Calculated properties

Within r2SCAN, rhombohedral Al1 Ge1 Te3 [R-3] (temperature: 300, doping: 19) is found to have a Fermi surface complexity factor at an electron concentration of 10¹⁹ cm⁻³ and 300 K of 6.3, an n-type PF_best/PF_worst at room temperature and the optimal doping for the best axis of 10.9, a Fermi surface complexity factor at a hole concentration of 10¹⁹ cm⁻³ and 300 K of 3.2 and a p-type power factor anisotropy at room temperature (best-axis peak over worst-axis value at the same doping) of 1.6.